r²SCAN gives Mn2Fe2Ni [I4mm] (+1% uniaxial strain along [001]) a D(E) averaged from about 0.2 eV below to about 0.2 eV above EF of 0.597 states/eV per atom, a spin polarisation in the vicinity of the Fermi level of -52.19 %, a largest single-site spin moment (m_max) of 3.847 μ_B, a strain energy of 0.521 meV/atom and a uniaxial stress (tension positive) of 0.919 GPa.